Calculated properties

- gas-phase reaction HfF(OH)3 → Hf(OH)3 + F: PBE0-D3(BJ) Hf-F distance to the leaving ligand in the reactant 1.912 Å, total Wiberg-Mayer bond order to the leaving ligand 0.78, relaxed force constant of the bond that breaks 388 N/m, Bader charge on the leaving ligand in the reactant -0.73 e, electronic dissociation energy to unrelaxed fragments 670 kJ/mol
- gas-phase reaction Hf(MeCp)F3 → Hf(MeCp)F2 + F: PBE0-D3(BJ) Hf-F distance to the leaving ligand in the reactant 1.907 Å, total Wiberg-Mayer bond order to the leaving ligand 0.82, relaxed force constant of the bond that breaks 392 N/m, Bader charge on the leaving ligand in the reactant -0.72 e, electronic dissociation energy to unrelaxed fragments 672 kJ/mol